Computed values

compound; space group; case; functional; maximum displacement of a host atom from its unrelaxed position [Å]
monoclinic H2Mg2SiO5; #8; neutral H monovacancy (V_{H}) (site 1 of 2), 40-atom supercell; DFT (PBEsol); 0.703